Calculated properties

With DFT-PBE, we obtain for B2 PdCu (space group Pm-3m) a mean Fermi velocity of 3.726 10⁵ m/s, a Drude plasma energy (mean over directions) of 5.759 eV and a resistivity times mean free path, ρλ (mean over directions) of 9.456 10⁻¹⁶ Ω m².